DFT results

r²SCAN+rVV10 run on K3Ba2Pd2Cl11 in I4/mmm finished: mass per unit volume = 3.48 g/cm^3, ΔE vs. competing phases = 53 meV per atom, cohesion energy = 3.68 eV atom⁻¹, DOS at the Fermi level = 0.10 per eV per atom
r2SCAN run on TlKCs2F6 in Fm-3m, #225 finished: mass per unit volume = 4.99 g/cm^3, cohesion energy = 3.64 eV atom⁻¹
r2SCAN run on Zn5Li6O8 in Pmm2, #25 finished: mass per unit volume = 4.29 g/cm^3, ΔE vs. competing phases = 25 meV per atom, cohesion energy = 3.87 eV atom⁻¹
PBEsol run on CuZrSiAs in P4/nmm, #129 finished: mass per unit volume = 6.81 g/cm^3, DOS at the Fermi level = 0.16 per eV per atom